1. Ge₂PdRuSi₂ (R3̄m, #166): PBEsol formation energy -0.21 eV per atom
2. Mg₂OS (I4̄2d, #122): HSE06 calculated smallest direct gap 3.926 eV
3. PoZr (P6₃/mmc, #194), +1.5% uniaxial strain along [1-100], other dimensions held: HSE06 (remark: without LO-TO splitting) highest zone-center phonon frequency 173 cm⁻¹
4. CrH₃ (Pm3̄m, #221): HSE06 density of states within about 0.2 eV of the Fermi level 0.086 states/eV per atom, spin polarisation near the Fermi level -47.81 %, largest spin moment on one atom 2.989 μB
5. Co₃NbNi₃Ta (Amm2, #38): PET-OMat-S (machine-learned potential) volume 12.1 Å³ per atom
6. AsHf₄PSb₂ (P3̄m1, #164): PBEsol density of states within about 0.2 eV of the Fermi level 0.216 states/eV per atom, shear modulus (Hill average) 68.49 GPa, Young's modulus (Hill average) 174.2 GPa, elastic constant C11 180.3 GPa, elastic constant C12 87.62 GPa, elastic constant C13 102.8 GPa
7. O₃S (P2₁/c, #14): r2SCAN+D3(BJ) onset of strong absorption (10 per μm) 7.177 eV, reflectance at 589 nm 6.660 %, refractive index at 589 nm 1.696, extinction coefficient at 589 nm 0.000, refractive index at 193 nm 2.011, extinction coefficient at 193 nm 0.001
8. IrW₃ (Pm3̄n, #223): vdW-DF3-opt2 volume 15.6 Å³ per atom
9. FeNbTa₂Zr₂ (C2/m, #12): r²SCAN volume 18.6 Å³ per atom
10. Cu₃Mg (Pm3̄m, #221): LDA lowest optical phonon at the zone centre (negative if imaginary) 184.3 cm⁻¹
11. Hf2N (I41/amd): PBEsol density of states within about 0.2 eV of the Fermi level 0.409 states/eV per atom
12. Mn₃P (I4̄, #82): PBEsol formation energy -0.49 eV per atom